First-principles data

* HfS2 (P-3m1) with P on 2.08% of the S sites (6.2×10²⁰ cm⁻³), bulk layered crystal, periodic array of neutral dopants, at the undoped r2SCAN+rVV10 lattice, no spin-orbit coupling: HSE06 on r²SCAN+rVV10 geometries (remark: not checked against measurements; the valence band edge is ill-defined) calculated mean energy of the minority-spin P p level in the gap (above the valence band edge) 0.95 eV, calculated bottom of the minority-spin P p level in the gap (above the valence band edge) 0.92 eV, calculated top of the minority-spin P p level in the gap (above the valence band edge) 0.95 eV, filling of the minority-spin P p level in the gap 0.0 %, share on P of the minority-spin P p level in the gap 34 %